Calculated properties

According to MACE-MPA-0 (machine-learned potential), Cu3HgC (Pm-3m, no. 221) has a ΔHf of 0.44 eV/atom. According to LDA, Ru2Ir3Si10 (I4/mmm, no. 139) has a ΔHf of -0.45 eV/atom. At the PBE level, Re3MoO12 (Im-3m, no. 229) (remark: doubtful) shows a ΔHf of -1.68 eV/atom. At the PBEsol level, GaH2F (P4/mmm, no. 123) shows a ΔHf of -0.66 eV/atom. According to PET-MAD-S 1.6 (machine-learned potential), LaZr3Si4 (Pm) has a ΔHf of -0.83 eV/atom. At the LDA level, KLiTa2O6 (C2, no. 5) (remark: doubtful: it includes the strain energy of another functional's geometry) shows a ΔHf of -3.01 eV/atom. At the AM05 level, SrGaNO2 (P4/mmm, no. 123) shows a ΔHf of -1.19 eV/atom. According to TPSS, TaW4 (C2/m) (remark: doubtful: it includes the strain energy of another functional's geometry) has a ΔHf of -0.06 eV/atom. When La2Al2O6 (R-3c) is measured, the formation enthalpy is -3588 kJ/mol, or -3.7185 eV/atom (298 K). At the PBE level, LaAlO3 (Imma) shows a ΔHf of -3.32 eV/atom. At the PBE+D3 level, Al4As3Sb (P3m1, no. 156) shows a ΔHf of -0.38 eV/atom. According to PET-MAD-S 1.6 (machine-learned potential), AlB2As3 (Cmcm) (remark: doubtful: it includes the strain energy of another functional's geometry) has a ΔHf of 0.28 eV/atom. According to PET-MAD-S 1.6 (machine-learned potential), AgCu2In (P3m1, no. 156) has a ΔHf of 0.06 eV/atom. According to PET-OMat-S (machine-learned potential), Ag3Au3Sn2 (R3m, no. 160) has a ΔHf of -0.02 eV/atom. According to LAK, AgH4SbO4 (P2/m, no. 10) (remark: doubtful: it includes the strain energy of another functional's geometry) has a ΔHf of -0.91 eV/atom. At the PET-OMat-S (machine-learned potential) level, AgGaSi (F-43m, no. 216) shows a ΔHf of 0.18 eV/atom. At the MACE-MPA-0 (machine-learned potential) level, AgPd2AuSn2 (P3m1) shows a ΔHf of -0.25 eV/atom. According to PBEsol, CdZn3Se4 (Amm2, no. 38) has a ΔHf of -0.58 eV/atom. According to LDA, Sc2TaNbO8 (Pnc2, no. 30) (remark: doubtful: it includes the strain energy of another functional's geometry) has a ΔHf of -3.54 eV/atom. According to r²SCAN, TiGe2 (I4/mmm) has a ΔHf of -0.21 eV/atom. According to SevenNet-l3i5 (machine-learned potential), InBNP (P3m1, no. 156) (remark: doubtful: it includes the strain energy of another functional's geometry) has a ΔHf of 0.15 eV/atom. According to PBEsol, MgZn2S3 (Pmn21, no. 31) has a ΔHf of -1.00 eV/atom. At the PET-MAD-S 1.6 (machine-learned potential) level, TaHf2Si3C6 (P3m1, no. 156) shows a ΔHf of -0.20 eV/atom. At the PBEsol level, HfZr3S8 (Amm2) (remark: doubtful: it includes the strain energy of another functional's geometry) shows a ΔHf of -1.40 eV/atom. According to r²SCAN, Cd2SeTe (P3m1, no. 156) has a ΔHf of -0.64 eV/atom.